DFT results

- chalcopyrite MgSnAs2(110) slab, film thickness 10.8 Å: HSE06@PBE conduction band minimum below the vacuum level 4.1 eV
- HfNi4As2, film, in (001) orientation,, around 8 Å in thickness, indices relative to the ordered structure's axes, outermost Ni exchanged for Co: r2SCAN+rVV10 electronic density of states near the Fermi level (within about 0.2 eV) 0.830 states/eV per atom, spin polarization around the Fermi energy -64.06 %, highest spin magnetic moment among all atomic sites 1.732 μB
- Mg3ZnO4 (Pm-3m, cubic): PBE maximum phonon frequency at Γ (simulation cell) 499.3 cm^-1, formation energy referenced to the Fm-3m phases of ZnO and MgO -8.702 meV atom⁻¹
- MnFeAlGaF10 (Cm, monoclinic): SevenNet-l3i5 (machine-learned potential) compression modulus 84 GPa
- ZnSn3O4 (I4mm, tetragonal): B3LYP computed minimum vertical band gap 3.244 eV
- NiB (nickel monoboride) (Cmcm, orthorhombic): r2SCAN+rVV10 electronic density of states near the Fermi level (within about 0.2 eV) 0.280 states/eV per atom, Fermi velocity averaged over the Fermi surface 4.686 10⁵ m/s
- HfZrTaSe6 (Cm, monoclinic): PET-OMAD-S (machine-learned potential) (remark: doubtful: it includes the strain energy of another functional's geometry) formation energy from the elements -1.1 eV atom⁻¹
- InGaAl2Se6 (R3, rhombohedral): PBE (remark: doubtful) electronic density of states near the Fermi level (within about 0.4 eV) 0.024 states/eV per atom
- In2AlAs3 (I-4m2, tetragonal), neutral missing In atom, 30-site supercell, all Δμ = 0 relative to the elemental phases: revTPSS (remark: doubtful: it includes the strain energy of another functional's geometry) formation energy 3.2 eV
- WGeSi(001) slab (Cmcm, orthorhombic), film thickness 11.5 Å: PBE computed VBM–CBM gap 0.0 eV
- lautite (CuAsS) (Pnma, orthorhombic), neutral interstitial Ar, 24-atom supercell: r²SCAN maximum host-atom displacement Δr_max 1.925 angstrom
- K2PdBr4 (potassium tetrabromopalladate(II)) (P4/mmm, tetragonal): PBEsol effective mass of electrons 0.74 m₀
- TaWMo(100) slab (Fmm2, orthorhombic), film thickness 4.8 Å: PBEsol average nearest-neighbor distance ⟨d_NN⟩ 2.528 angstrom, film thickness measured between the outermost atomic centers 3.000 angstrom, shortest interatomic contact 2.476 angstrom
- PbMgSSe(11-20) slab (R3m, rhombohedral), film thickness 8.0 Å: PBEsol valence band maximum below the vacuum level 5.1 eV
- InGaSbAs (Pm, monoclinic): PBE formation energy referenced to the R3m phases of InGaSb2 and InGaAs2 24.72 meV atom⁻¹
- L10 PtZn (P4/mmm), (110) surface, 12.2 Å film: LDA (remark: doubtful: it includes the strain energy of another functional's geometry) surface energy γ 2.3 J m⁻²
- NaIn(110) slab (Pm-3m, cubic), film thickness 16.1 Å: PBE E_vac − E_F 2.8 eV
- SiGe (P3m1, trigonal), neutral missing Si atom (site 3 of 6), 36-atom simulation cell, Si-rich chemical potentials: PBE (remark: doubtful: it includes the strain energy of another functional's geometry) formation energy 2.2 eV
- CoNiB2 (Amm2), (110) surface, 6.2 Å film: PBE E_vac − E_F 5.3 eV
- C (carbon) (Fd-3m, cubic), (110) facet, H-capped slab of thickness 11.4 Å: PBEsol computed minimum vertical band gap 2.071 eV [experiment: bulk C (diamond, Fd-3m): smallest direct gap 7.3 eV (Γ25'v to Γ15c)]
- In2Ga3AlAsP5 (Cm, monoclinic): PBEsol avg. distance from P to its 4 NNs 2.424 angstrom, avg. distance from As to its 4 NNs 2.500 angstrom
- GeSiO4(001) slab (P21, monoclinic), film thickness 7.0 Å: HSE06@PBE valence band maximum below the vacuum level 9.5 eV
- Ti4NbN5 (R-3m, rhombohedral), substitutional O on the N site (site 2 of 3), 20% O doping: revPBE electronic density of states near the Fermi level (within about 0.4 eV) 0.483 states/eV per atom
- NbW2MoSi8 (Cmmm, orthorhombic): r²SCAN electronic density of states near the Fermi level (within about 0.4 eV) 0.222 states/eV per atom
- Co4Mn3WP4 (Pm, monoclinic): PBE volume per atom 12 Å³/atom
- Al2SeS (P63mc, hexagonal), isolated sheet, 1 ML: PBE+D3(BJ) hole effective mass (harmonic mean over directions) 2.443 m₀
- In2SeS (P3m1, trigonal), isolated sheet, thickness of 2 layers: PBE+D3(BJ) cleavage energy E_cl 0.3 J m⁻²
- GaAs (gallium arsenide), neutral Ga self-interstitial, 54-atom supercell: PBEsol computed largest gap near E_F 0.295 eV, computed HOMO-LUMO gap 0.000 eV [experiment: undoped GaAs (F-43m): band gap 1.42 eV (300 K, bulk)]
- Li3Ga2AlSO5 (P1): WC effective mass of electrons 0.38 m₀
- wurtzite AlAs (P63mc), (10-10) surface, 10.4 Å film: HSE06 computed minimum vertical band gap 2.411 eV [experiment: bulk AlAs (zincblende, F-43m): smallest direct gap 2.95 eV (300 K)]
- Bi3SbSe2Te4 (Cm, monoclinic), isolated sheet, thickness of 2 layers: PBE+D3(BJ) (remark: doubtful) valence band maximum below the vacuum level 5.5 eV
- HfZrS3Te (Cm), sheet, 2 layers: LDA (remark: doubtful) E_vac − E_F 5.3 eV